Simulation summary

Within one-shot HSE06 on r2SCAN+rVV10 orbitals and geometries, a slab model of the monoclinic HfO2 (100) surface (P21/c, free-standing, 6 cation layers) (adsorbate: O as peroxide, atoms added per face per cell: 1, cell area: 27 Å²) (remark: not checked against measurements; the k-mesh can miss a band edge) is found to have an electron affinity (E_vac − bulk E_C), higher-E_vac face of 4.03 eV and an electron affinity χ of the lower-E_vac face, referenced to the bulk conduction band minimum of 3.11 eV.
Within HSE06 on r2SCAN+rVV10 geometries, a free-standing (001) film of 6 cation layers cut from tetragonal (P42/nmc) Hf0.5Zr0.5O2 (indexed on a 3.6 × 3.6 × 5.2 Å cell, Hf and Zr in alternate planes, at +3% biaxial strain, bare, held to its symmetry) (remark: not checked against measurements; keeps its phase only while its symmetry is held; the k-mesh can miss a band edge) is found to have a depth of the bulk conduction band minimum below the mean vacuum level of the two faces of 3.22 eV.
a free-standing (101) film of 8 cation layers cut from polar orthorhombic (Pca21) ZrO2 (polar axis c, with 1 × (O replaced by N on the positive face and O replaced by F on the negative face) per 37 Å² cell) was studied in one-shot HSE06 on r2SCAN+rVV10 orbitals and geometries (remark: not checked against measurements; the k-mesh can miss a band edge), where its bulk-referenced electron affinity (positive polarization face) equals 1.63 eV and its E_vac − E_CBM(bulk) at the negative polar face equals 2.55 eV.
Within one-shot HSE06 on r2SCAN+rVV10 orbitals and geometries, an unsupported 6-cation-layer slab model of the rutile (P42/mnm) TiO2 (100) surface (unpassivated) (remark: not checked against measurements; one-shot gaps come out too wide in this compound; the k-mesh can miss a band edge) is found to have an electron affinity averaged over both surfaces of 4.42 eV and a computed bandgap energy (counting any surface states) of 4.17 eV.
Within one-shot HSE06 on r2SCAN+rVV10 orbitals and geometries, a free-standing (11-20) film of 3 cation layers cut from hexagonal (P-3m1) La2O3 (indexed on a 3.9 × 3.9 × 6.1 Å cell, bare) (remark: not checked against measurements; the k-mesh can miss a band edge) is found to have a depth of the bulk conduction band minimum below the mean vacuum level of the two faces of -0.23 eV.
an unsupported (-201) thin film of β-phase (C2/m) Ga2O3 with a thickness of 6 cation layers (Miller indices referred to a 12.2 × 3.0 × 5.8 Å cell, 2×1 surface cell, 4 H2O adsorbed per 45 Å² cell on each surface) was studied in r2SCAN+rVV10 (remark: not checked against measurements; some molecules are loosely bound and turn easily; sensitive to the arrangement of H; the k-mesh can miss a band edge), where its depth of the bulk conduction band minimum below the mean vacuum level of the two faces equals 4.17 eV.
Within one-shot HSE06 on r2SCAN+rVV10 orbitals and geometries, a free-standing (100) film of 7 cation layers cut from cubic (fluorite, Fm-3m) CeO2 (bare) (remark: not checked against measurements; one-shot gaps come out too wide in this compound; the k-mesh can miss a band edge) is found to have a depth of the bulk conduction band minimum below the mean vacuum level of the two faces of 3.68 eV.
Within r2SCAN+rVV10, an unsupported w-AlN(10-10) film (P6_3mc, 6 cation layers) (2×1 lateral supercell (A = 31 Å²), top and bottom surfaces each carrying 2 HF) (remark: not checked against measurements; sensitive to the arrangement of H; the k-mesh can miss a band edge) is found to have a depth of the bulk conduction band minimum below the mean vacuum level of the two faces of 3.55 eV.